Calculated properties

When Mo1 S8 W3 in Imm2, no. 44 is calculated with DFT-PBE, the hole mass (harmonic mean over directions) is 0.644 m_e. We ran DFT-PBE on a sheet of CoCrS2Br2 (-0.5% biaxial strain in its plane) and found that its largest spin moment on one atom is 2.652 μB, its energy relative to the unstrained cell is 0.549 meV/atom and its mean in-plane stress, positive in tension is -0.558 N/m.